Calculated properties

Within HSE12s, Si3Ge2Sn (space group I-4m2) is found to have a calculated smallest direct gap of 0.729 eV.
TiSiO4 (space group P6_3mc, #186) was studied in PBEsol+U, where its calculated smallest direct gap equals 4.151 eV.
LiScPtSn (space group F-43m, #216) (+1% biaxial strain in the (001) plane) was studied in HSEsol, where its calculated smallest direct gap equals 1.714 eV.
SrLiSb (space group P-6m2, #187) (on the lattice of SrLiBi) was studied in GW (G₀W₀@r2SCAN), where its calculated smallest direct gap equals 1.787 eV.